Computed values

At the DD-PBE0 on HSE06 geometries level, the point defect V_{Si} in β-trisilicon tetranitride (charge -3, spin 1/2, about Cs symmetry, nucleus: N with 2 Si at 1.66 Å, 2.64 Å from the atom with the most spin) shows a ¹⁴N isotropic hyperfine coupling constant of 41.1 MHz, an axial part b of the ¹⁴N hyperfine interaction (A∥ = a_iso + 2b) of 6.66 MHz, a ¹⁴N quadrupole coupling constant e²qQ/h of -1.79 MHz and a Voronoi spin population of the atom of 0.136 electrons.